- Cd2 Co1 O6 W1 (space group P21/c): r2SCAN+U enthalpy of formation -1.70 eV per atom
- Heusler Co2MnSi (space group Fm-3m): r2SCAN G-modulus 129 GPa, Young's modulus 328 GPa
- Mg2P2O7·2H2O (space group Imm2): r2SCAN density 2.52 g cm⁻³, decomposition energy (negative if stable) 31 meV/atom, cohesive energy per atom 4.80 eV per atom
- La2Cu2Tl (space group P4/mbm): r2SCAN volume per atom 24.5 Å³ per atom
- TlAuSe (space group C2/m): r2SCAN+rVV10 calculated band-gap energy 0.63 eV
- Fe1 Li1 O4 Ru1 (space group Imma): r2SCAN+U energy advantage of parallel spin alignment over the best alternative arrangement 16 meV per magnetic atom
- C1 Sn3 Zr5 (space group P63/mcm): PBEsol net magnetization 0.00 μ_B/atom
- PrCuO2 (space group R-3m): HSE06 (remark: 4f levels left out) calculated band-gap energy 3.76 eV
- Ca1 S2 Zn1 (space group P63mc): r2SCAN enthalpy of formation -1.55 eV per atom
- Cl4 O3 S2 (space group P-1): r2SCAN+D4 density 2.25 g cm⁻³, decomposition energy (negative if stable) 66 meV/atom
- Br1 I1 Sr1 (space group P3m1): r2SCAN+rVV10 density 4.01 g cm⁻³, decomposition energy (negative if stable) 41 meV/atom, cohesive energy per atom 3.77 eV per atom
- FeIr3 (space group Pm-3m): r2SCAN μ_0M (r2SCAN) 0.00 T